First-principles data

## In2Al2P3Sb (space group Cmm2)
DFT (PBEsol) results
calculated lowest direct band-gap energy E_dir: 0.357 eV

## In2GaAl3P6 (space group P-4m2), (110)-plane biaxial strain: -3%, cell clamped out of plane
optB88-vdW results
calculated lowest direct band-gap energy E_dir: 1.548 eV

## NaCaAsO4 (space group Pnma)
B3LYP results
calculated lowest direct band-gap energy E_dir: 5.711 eV

## Mg3Al2N4 (space group C2/c), -3% uniaxial strain along [001]
DFT (PBE) results
calculated lowest direct band-gap energy E_dir: 2.757 eV

## GeZrO4 (space group Cmmm), ε_[010] = +2%, uniaxial
DFT-LDA results
calculated lowest direct band-gap energy E_dir: 1.285 eV

## InGaSe2, free-standing 2D crystal
HSE06@PBE results
calculated lowest direct band-gap energy E_dir: 2.682 eV

## lithium indium oxide (space group P63/mmc)
vdW-DF-C09 results
calculated lowest direct band-gap energy E_dir: 1.789 eV

## Ge2Sc2Te5 (space group P-3m1), ε_[0001] = +1.5%, uniaxial
GLLB-SC results
calculated lowest direct band-gap energy E_dir: 1.270 eV